Simulation summary

## W2C (space group P-31m)
r2SCAN+rVV10 on rescaled r2SCAN geometries results
formation energy: -0.01 eV/atom
experimental value: W2C (β): formation enthalpy -26 kJ/mol, or -0.0898 eV/atom (single crystal)

## elementary step CH3CCH2* + * → CH2CCH2* + H* on Co(0001)
r2SCAN+rVV10//rev-vdW-DF2 results
remark: not checked against measurements; the program warned about an electronic state
reaction energy (each species adsorbed separately): 0.05 eV

## Cl substituting for Si at the coincidence interface of tetragonal MoSi2(110) with Ti(0001), substituting on the most compressed Si site, one solute atom per 0.71 nm², matched at 4:9 surface cells, rotated by 0.1°, Ti strained by 2.8% and 2.5%
DFT (r2SCAN) results
remark: not checked against measurements; an idealized interface, with no sites tried inside the Ti; a lower structure may exist; a lower, rearranged form isn't counted
segregation energy from a substitutional site in bulk MoSi2 (negative if bound): -1.98 eV

## gas-phase dissociative electron attachment e⁻ + GaBr3(NCMe) → GaBr2(NCMe) + Br⁻, NCMe: acetonitrile
B2GP-PLYP-D3(BJ)//ωB97X-D3(BJ) results
remark: not checked against measurements
thermochemical threshold energy at 0 K: 0.58 eV

## dissociation of [Au(NH3)2(H2O)2]³⁺ into [Au(NH3)2(OH)(H2O)]²⁺ and H⁺ in water
ωB97M-V/SMD//B3LYP-D4 with no outer waters and a literature proton hydration energy results
remark: this method missed its lab check; the method's mean absolute error on like measurements is 4.1 log units
pKa at 25 °C: -12.7
standard Gibbs energy of reaction at 25 °C: -72.6 kJ/mol

## electron-induced heterolytic dissociation BCl2(OH2) → BCl2⁻ + H2O⁺ in the gas phase
ωB97M-V//ωB97X-D3(BJ) results
remark: not checked against measurements
thermochemical threshold energy at 0 K: 11.38 eV

## amorphous phase of In-Ga-Zn-O with 2:2:1 cation stoichiometry, O atom (bonded to 1 In, 1 Ga and 1 Zn; 2.49 Å from the defect) at interstitial H (charge -1; as a hydroxyl; nearest metals Zn at 2.5 Å, Ga at 2.5 Å, In at 2.8 Å, Zn at 2.8 Å and In at 3.0 Å)
LAK on r2SCAN geometries results
remark: such values missed their lab check; a learned potential made the glass; metals trap two of the electrons, and in HSE06 such forms are almost never as stable as charge +1
quadrupole coupling C_Q of ¹⁷O: 4.66 MHz

## the reaction CH3CO* → CH3C* + O* on Cu(111)
optB88-vdW//rev-vdW-DF2 results
remark: the same calculation in rev-vdW-DF2 missed its lab check
activation barrier from the adsorbed reactant: 1.71 eV

## gaseous VI4, name: vanadium tetraiodide
binary-encounter-Bethe (BEB) theory on Hartree-Fock orbitals with an ωB97M-V threshold results
remark: not checked against measurements; its ionization threshold is unsure; Hartree-Fock's electronic state may differ from DFT's
total electron-impact ionization cross section at 70 eV: 22.6 Å²
total electron-impact ionization cross section at 100 eV: 20.8 Å²
total electron-impact ionization cross section at 200 eV: 15.4 Å²
total electron-impact ionization cross section at 500 eV: 8.58 Å²
total electron-impact ionization cross section at 1000 eV: 5.10 Å²

## monoclinic (P21/c) ZrO2 with Fe on 12.5% of the cation sites and compensating vacancies on 3.12% of the O sites, stress-free, one quasi-random Zr28Fe4O62 cell
DFT (r2SCAN) results
remark: not checked against measurements
shortest edge of the pseudocubic cell: 5.119 Å
middle edge of the pseudocubic cell: 5.205 Å
longest edge of the pseudocubic cell: 5.297 Å

## Cl-covered Si(111) with one Cl adsorbed on each first-layer Si atom, recoil ejection of SiCl from the surface, whole SiCl group kicked along the outward surface normal, 3 Si–Si bonds to the surface, group's Si atom 2.06 Å below the topmost atom, 1.15 nm² cell, 0 K
r2SCAN molecular dynamics results
remark: not checked against measurements
outward kinetic energy left to the SiCl once it has escaped (estimated after a recoil of 8.435 eV): 0.06 eV
outward kinetic energy left to the SiCl once it has escaped (estimated after a recoil of 8.899 eV): 0.63 eV

## amorphous HfO2 with 6.7 OH/nm², reaction [C4H10O3P]H* + HfI4 → [C4H10O3P]HfI3* + HI at a full inhibitor layer of butylphosphonic acid (bound by BuPO3H2 + OH* → PC4H10O3* + H2O; 3.3 per nm²), cell footprint 1.19 nm²
ωB97M-V//r2SCAN+rVV10 results
remark: not checked against measurements; one patch of a glass that a learned potential made
reaction energy (from the separated reactants to the adsorbed products): -1.35 eV
reaction energy (from the separated reactants to the separated products): -0.80 eV